Calculated properties

compound; symmetry; case; method; result
Sn2WSe2; P63/mmc; -; r2SCAN; "hyperbolic bandwidth 0.33 eV; metric chroma (C*) 6; L* 78; a* value 5; color coordinate b* 4; minimum principal-axis plasma energy ħω_p,min 0.32 eV"
Nb₂MnO₆; P4₂/mnm, no. 136; gap: HSE06, wavelength: 193, thickness: 500; r²SCAN+U with independent particles and HSE06's gap, where absorption reaches 1 per μm; photon energy at α = 1 × 10⁴ cm⁻¹ 2.64 eV
Cd₂Hg; P6₃/mmc, no. 194; (112̄0) slab; r²SCAN+rVV10; E_surf 0.64 J m-2
FeScSi₃; I4mm, no. 107; spin-orbit: if heavy; isotropic Eliashberg theory in r²SCAN; superconducting transition temperature from isotropic Eliashberg theory 1.6 K